Simulation summary

When a Zn atom (bonded to 4 O; to 5 O without the defect; 2.35 Å from the defect) at an O vacancy holding one H (charge +1; as H on metal; the missing O was bonded to 1 In, 1 Ga and 1 Zn; nearest metals Ga at 1.9 Å, Zn at 2.3 Å, In at 2.6 Å, Zn at 3.0 Å and In at 3.5 Å) in amorphous In-Ga-Zn oxide (In:Ga:Zn = 4:2:3) is calculated with DFT (r2SCAN) (remark: not checked against measurements; a learned potential made the glass; without the cell's charged background, about 0.2 eV higher per unit of positive charge; with the core hole its sign may differ), the initial-state Zn 1s binding-energy shift (relative to its element's mean in the defect-free film) is -0.27 eV and the initial-state Zn 1s binding-energy shift (relative to the same atom without the defect) is 0.47 eV.
When a single interstitial Ru atom in a-SiOCN:H with 11% H (charge +1, Fermi level at mid-gap, mean over cells' lowest sites) is calculated with DFT (r2SCAN) (remark: not checked against measurements; the glass is a bond-switching model), the solution energy (against bulk Ru) is 4.12 eV and the solution energy (against a free Ru atom) is -2.15 eV.
We ran r2SCAN with HSE06 band edges on nitrogen incorporated on the oxygen sublattice (N_O) in monoclinic zirconia (on the 4e site with 3 Zr + 1 O neighbours at a mean 2.21 Å) (remark: a further charge may be stable; this method missed its lab check) and found that its lowest stable charge is -1 e.
We ran transition-state theory on rev-vdW-DF2//r2SCAN+rVV10 on bis(ethylbenzene)molybdenum adsorbed on a full inhibitor layer of butylphosphonic acid (bound by BuPO3H2 → PC4H10O3* + ½ H2; 5.6 per nm²), less one molecule per cell, on bare TiN(100) (1.78 nm² cell, gas at 10 Pa) (remark: not checked against measurements; its electronic state is in doubt; with estimated vibrations) and found that its log10 of the equilibrium fractional coverage by the intact molecule, ignoring reactions (250 °C) is -10.7.
When the reaction Si-H + H2O → Si-OH + H2 of one molecule with one Si-H bond in hydrogenated amorphous silicon, with 10% H (modelled as H12Si108) (at one 1.5 Å bond picked for a low transition state, with the attacked Si bonded to H at 1.50, Si at 2.32, Si at 2.37 and Si at 2.38 Å, and the leaving H to 1 Si) is calculated with r2SCAN+rVV10 (remark: this method missed its lab check on reaction energies; a learned potential made the glass; some cells of the glass have a lower form), the free energy of reaction (each gas at 1 bar, with the by-product removed to the gas, 25 °C) is -0.69 eV, the free energy of reaction (each gas at 1 bar, with the by-product removed to the gas, 400 °C) is -0.61 eV and the free energy of reaction (each gas at 1 bar, with the by-product removed to the gas, 900 °C) is -0.54 eV.
We ran ωB97M-V//r2SCAN+rVV10 on the reaction SnCl2* + F* + HCl(g) → SnCl3* + HF(g) at a top Sn atom (originally bonded to 5 O and 1 F) on fluorinated rutile SnO2(110), with 9.3 F per nm² (1.29 nm² cell) (remark: not checked against measurements; a state may be metastable; sensitive to the slab's thickness) and found that its reaction energy of the ligand's uptake is -0.09 eV.
We ran RPBE//r2SCAN+rVV10 on the etch reaction AlF3(s) + 3 Hacac(g) → Al(acac)3(g) + 3 HF(g) of crystalline AlF3 (space group R-3c) (remark: only r2SCAN+rVV10 has a lab check's verdict) and found that its overall reaction energy per atom removed is 1.61 eV.
We ran DD-r2SCAN on an aluminum interstitial (Al_i) in Si (silicon) (net spin 1 μB at charge +2 and 0 μB at charge +1) and found that its mass-weighted displacement ΔQ between the charge states (+2/+1) is 0.27 amu^½ Å and its largest displacement of an atom between the charge states (+2/+1) is 0.01 Å.
When the hydrogen–aluminum complex (H_i–Al_Hf) in monoclinic hafnium oxide (charge 0, C1 symmetry, local vibrational mode: the highest of 2, mainly a stretch of O-H) is calculated with DFT (r2SCAN), the share of the mode's kinetic energy (on the defect's H) is 0.94 and the share of the mode's kinetic energy (on an O 0.97 Å from the defect's H) is 0.06.
We ran RPBE//r2SCAN+rVV10 on the reaction SiH2Cl2(g) → SiHCl2* + H* (dissociative adsorption) at the two atoms of one dimer (bare Si and bare Si) on clean Ge(001)-2×1, with its top layer of Si (2.56 nm² cell) (remark: not checked against measurements) and found that its adsorption energy before reaction (negative if bound) is 0.39 eV and its reaction energy (from the separated reactants to the product) is -1.60 eV.
We ran PBEsol + Boltzmann transport with a constant mean free path on 1T-tantalum carbosulfide (space group P-3m1, no. 164) (r2SCAN structure) (remark: not checked against measurements; without dispersion, so weakly bound layers or chains may lie too far apart) and found that its transverse orbital magnetoresistance Δρ/ρ (averaged over three axes, with field times mean free path at 100 T nm) is 1.7 %, its transverse orbital magnetoresistance Δρ/ρ (averaged over three axes, with field times mean free path at 1000 T nm) is 58 %, its longitudinal orbital magnetoresistance Δρ/ρ (averaged over three axes, with field times mean free path at 100 T nm) is 1.3 % and its longitudinal orbital magnetoresistance Δρ/ρ (averaged over three axes, with field times mean free path at 1000 T nm) is 22 %.
We ran hybrid DFT (HSE06) on the hydrogen–hydrogen complex (H_i–H_i) in ZnTe (zinc telluride) (in its lowest form at each charge) (remark: not checked against measurements) and found that its change in formation energy at a hydrostatic volume change of -1.5% (charge 0) is 28 meV, its change in formation energy at a hydrostatic volume change of +1.5% (charge 0) is -27 meV, its change in formation energy at -2% biaxial strain in the (001) plane in the most favourable orientation (charge 0) is 38 meV, its change in formation energy at +2% biaxial strain in the (001) plane in the most favourable orientation (charge 0) is -34 meV, its change in formation energy at -1% strain under uniaxial stress along [110] in the most favourable orientation (charge 0) is 8 meV and its change in formation energy at +1% strain under uniaxial stress along [110] in the most favourable orientation (charge 0) is -10 meV.
We ran optB88-vdW//rev-vdW-DF2 on the reaction Ru(Cp)* + H* → Ru* + CpH* on Ru(10-15) (remark: this method puts whole depositions too far uphill) and found that its reaction energy (each species adsorbed separately) is 0.72 eV.
We ran r2SCAN+rVV10//rev-vdW-DF2 on Cp/Si-terminated TaSi2(10-12) (1.53 nm² cell) (remark: not checked against measurements) and found that its mean formation energy per adsorbate (0.7 per nm², against CH4(g) and H2(g)) is 5.80 eV, its mean formation energy per adsorbate (1.3 per nm², against CH4(g) and H2(g)) is 5.88 eV, its mean formation energy per adsorbate (2.0 per nm², against CH4(g) and H2(g)) is 6.01 eV, its mean formation energy per adsorbate (2.6 per nm², against CH4(g) and H2(g)) is 6.09 eV, its mean formation energy per adsorbate (3.3 per nm², against CH4(g) and H2(g)) is 6.22 eV and its mean formation energy per adsorbate (3.9 per nm², against CH4(g) and H2(g)) is 6.32 eV.
When hcp-Ti symmetric tilt GB, GB plane (11-24), tilt axis [1-100] is calculated with DFT (r2SCAN) (remark: not checked against measurements; r2SCAN puts another bulk phase lower; may depend on the cell's size; the boundary is a wide layer), the work of separation to the crystal's plain, relaxed faces is 3.69 J/m².
We ran ωB97X-D3(BJ) on the gas-phase oxygen transfer MoCp2 + N2O → MoOCp2 + N2 and found that its reaction entropy at 298 K and 1 bar is -16.3 J/(mol K) and its zero-point contribution to the reaction enthalpy is 0.2 kJ/mol.